{"formula": "HfO2(-111) (monoclinic, hydroxylated, 2.3 terminal OH nm⁻² + 2.3 bridging OH nm⁻²)", "case": "surface O atom (bonded to 2 Hf, and to S of the adsorbate; 0.9 Å below the adsorbate-free surface's top heavy atom) beside adsorbed atomic S, adsorbed at a surface density of 0.76 × 10¹⁴ per cm²", "xc": "HSE06 ΔSCF on r²SCAN+rVV10 geometries", "remark": "its lab check passed, but had no case like this; a bond of the surface opens", "core-level O 1s binding energy (from the vacuum level of the adsorbate-free surface, calibrated to one measured line) [eV]": 536.68, "core-level O 1s binding-energy shift (relative to the substrate's own line) [eV]": 1.49}